* Ag2Cr3TaS8 [Pm]: DFT-r2SCAN energy of formation -0.84 eV/atom
* GdRu2Si2 [#139]: DFT-r2SCAN energy of formation -0.94 eV/atom
* HfCo7 [P4/mmm]: DFT-r2SCAN width of hyperbolic range 0.00 eV, mean interband ε2 from 800 to 2500 nm 55
* NiAl14 [#136]: DFT-r2SCAN states at the Fermi level 0.40 per eV per atom
* YPtGe2 [#63]: DFT-r2SCAN reflectance (450 nm) 50 %, reflectance (550 nm) 49 %, reflectance (633 nm) 51 %, reflectance (650 nm) 52 %
* CsWAsO6 [#46]: r²SCAN shifted to the HSE06 gap refractive index at long wavelengths 2.09, electronic permittivity 4.36, refractive index at 589 nm 2.16, birefringence at long wavelengths 0.060, birefringence at 589 nm 0.079, Abbe number 22
* Sc2TiS4 [#12]: DFT-r2SCAN quadrupole coupling size (Ti) 25.2 MHz, highest NQR line (Ti) 5.25 MHz
* LiWSb2O8 [#65]: r²SCAN+U mean electron mass 0.42 m_e
* PrCo(CN)6 [#194]: DFT-r2SCAN energy of formation -0.10 eV/atom
* In2S3 [Fddd]: DFT-r2SCAN distance to the next valence band 0.00 eV
* Ti4Ni2As3 [#38]: DFT-r2SCAN mean interband ε2 from 800 to 2500 nm 39
* Y6RhAg5 [#65]: DFT-r2SCAN permittivity at 633 nm (ε1) -3.5, permittivity at 633 nm (ε2) 7.2
* Fe3Al2Si3 [P-1]: DFT-r2SCAN elastic constant (C11) 358 GPa, elastic constant (C12) 107 GPa, elastic constant (C13) 92.7 GPa, elastic constant (C22) 349 GPa, elastic constant (C23) 104 GPa, elastic constant (C33) 370 GPa
* RhAl7 [#225]: DFT-r2SCAN bulk modulus 120 GPa
* La5PdAg4 [P4/mmm]: DFT-r2SCAN wavelength (dip in reflectance) 610 nm, reflectance (dip in reflectance) 43 %
* YScPt4Al2 [P-6m2]: DFT-r2SCAN colour CIELAB (L*) 74, colour CIELAB (a*) 6, colour CIELAB (b*) 4, colour CIELAB (C*) 7
* CaPtGeSi [#63]: DFT-r2SCAN elastic constant (C44) 46.0 GPa, elastic constant (C55) 33.9 GPa, elastic constant (C66) 26.6 GPa
* Ni4Nb2O9 [Pbcn]: r²SCAN+U elastic constant (C11) 259 GPa, elastic constant (C12) 126 GPa, elastic constant (C13) 128 GPa, elastic constant (C22) 298 GPa, elastic constant (C23) 133 GPa, elastic constant (C33) 296 GPa
* SrPd4B [#62]: DFT-r2SCAN elastic constant (C11) 174 GPa, elastic constant (C12) 77.2 GPa, elastic constant (C13) 96.4 GPa, elastic constant (C22) 192 GPa, elastic constant (C23) 74.4 GPa, elastic constant (C33) 179 GPa
* RhPdGa2 [#12]: DFT-r2SCAN field gradient Vzz (Rh) -1.22 ×10²¹ V/m², field gradient's asymmetry (Rh) 0.62, field gradient Vzz (Pd) 2.35 ×10²¹ V/m², field gradient's asymmetry (Pd) 0.65, quadrupole coupling size (Pd) 37.5 MHz, highest NQR line (Pd) 10.5 MHz
* LiBaUN3 [P21/m]: DFT-r2SCAN mean Bader basin volume (Li) 2.8 Å³, mean Bader basin volume (Ba) 26.2 Å³, mean Bader basin volume (U) 15.9 Å³, mean Bader basin volume (N) 17.0 Å³
* Fe2VCl8 [C2/m]: r²SCAN+U+rVV10 energy above hull 87 meV/atom, density 2.71 g/cm³
* Tl2Y2UTe6 [C2/m]: r²SCAN+rVV10 largest spin moment within a sphere 2.18 μB
* Ba2Pd6InP [#166]: DFT-r2SCAN wavelength (dip in reflectance) 610 nm, reflectance (dip in reflectance) 47 %